According to r2SCAN ΔSCF, the nearest metal to an H on metal at an O vacancy holding one H (charge +1) in amorphous indium-gallium oxide (1:1 In:Ga) (remark: not checked against measurements; a learned potential made the glass; some sites include a lasting rearrangement of the glass) has a 1σ of the Ga 2p CLS (N = 17 sites with Ga as that atom) of 0.28 eV.